NaCd2InS4 (I-42m)
functional: r²SCAN
volume per atom: 26.0 Å³ per atom

tetragonal Sc₃SnO (P4/mbm)
functional: GGA-PBEsol
volume per atom: 17.0 Å³ per atom

monoclinic Ba₂Sr₄N₃H₃ (C2/m)
functional: r²SCAN
volume per atom: 20.7 Å³ per atom

orthorhombic La₆In₂GaGe (F222)
functional: r²SCAN
volume per atom: 30.2 Å³ per atom

orthorhombic Sn₆SiGe₃ (Imm2)
functional: HSE
volume per atom: 29.6 Å³ per atom

tetragonal IrPb₄ (P4/nbm)
functional: PET-MAD-S 1.6 (machine-learned potential)
volume per atom: 27.0 Å³ per atom

MnFe4 (I4/mmm)
functional: PET-OMat-S (machine-learned potential)
volume per atom: 11.2 Å³ per atom

orthorhombic Ni₃Fe₃Cu₂ (Cmmm)
functional: PET-OMat-S (machine-learned potential)
volume per atom: 11.4 Å³ per atom

monoclinic IrPt₂S₆ (C2/m)
functional: r²SCAN+D3(BJ)
volume per atom: 19.1 Å³ per atom

orthorhombic ScHfIr₂ (Immm)
functional: r²SCAN+SOC
volume per atom: 17.0 Å³ per atom

monoclinic ZnSbTe₂Cl (C2/m)
functional: PET-MAD-S 1.6 (machine-learned potential)
volume per atom: 29.3 Å³ per atom

tetragonal TiW₄ (I4/m)
functional: EAM (force field)
volume per atom: 16.2 Å³ per atom

tetragonal SrGaAlS₄ (P4/nbm)
functional: HSE
volume per atom: 23.9 Å³ per atom

Ca3HfSn2N6 (C2/m)
functional: MS0
volume per atom: 13.2 Å³ per atom

BaCeN2 (P63/mmc)
functional: GGA-PBEsol
volume per atom: 17.9 Å³ per atom

tetragonal MgZrZn₂ (P4/mmm)
functional: MACE-MPA-0 (machine-learned potential)
volume per atom: 17.8 Å³ per atom

orthorhombic AgAu₃Al₂ (Amm2)
functional: EAM (force field)
volume per atom: 17.3 Å³ per atom

V6Ga2CN (C2/m)
functional: r²SCAN
volume per atom: 11.9 Å³ per atom

HgZn2S3 (Cmc21)
functional: r²SCAN
volume per atom: 21.5 Å³ per atom

HgTlInPbBr4 (Cm)
functional: r²SCAN
volume per atom: 34.0 Å³ per atom

rhombohedral Cd₃Hg₂Se₅ (R3m)
functional: PET-OMat-S (machine-learned potential)
volume per atom: 30.3 Å³ per atom

Ag4ZnIn2 (C2/m)
functional: BEEF-vdW
volume per atom: 20.9 Å³ per atom

monoclinic Ta₃Te₂Se₄ (Cm)
functional: BEEF-vdW
volume per atom: 25.5 Å³ per atom

cubic TiAgCuAl (F-43m)
functional: r²SCAN
volume per atom: 15.0 Å³ per atom